Simulation summary

| crystal | case | functional | remark | difference between the polarities in the two interfaces' mean electron barrier (polarized up minus down) [eV] |
|---|---|---|---|---|
| a shorted capacitor of polar (Pca21) Hf0.5Zr0.5O2 (001) between Mo(110) electrodes | 8 cation planes thick, ordered alloy, bcc Mo strained to fit the film, abrupt single-domain model, polarization counted from cubic fluorite, with Nb in place of the metal of the electrode's first plane at its top interface | TASK on r2SCAN+rVV10 geometries | not checked against measurements | 0.01 |